{"compound": "tetragonal Y7V8WO32", "space_group": "I-4", "method": "r²SCANh", "energy of formation [eV/atom]": -3.13}
{"compound": "orthorhombic LuAlO3", "space_group": "Pnma", "method": "r²SCAN", "energy of formation [eV/atom]": -3.61}
{"compound": "Zr2TiN3", "space_group": "Immm", "method": "r²SCAN+rVV10", "energy of formation [eV/atom]": -1.97}
{"compound": "tetragonal SrRu2Sb2", "space_group": "I4/mmm", "method": "r²SCAN+rVV10", "energy of formation [eV/atom]": -0.50}
{"compound": "hexagonal V64ZnSi31C32", "space_group": "P-6m2", "method": "r²SCAN", "energy of formation [eV/atom]": -0.58}
{"compound": "hexagonal BaMo6Te3S3", "space_group": "P-6", "method": "r²SCAN+rVV10", "energy of formation [eV/atom]": -0.75}
{"compound": "ErCu4Be", "space_group": "P-6m2", "method": "r²SCAN", "energy of formation [eV/atom]": -0.18}
{"compound": "orthorhombic Pt2Cu", "space_group": "Pnma", "method": "r²SCAN", "energy of formation [eV/atom]": -0.13}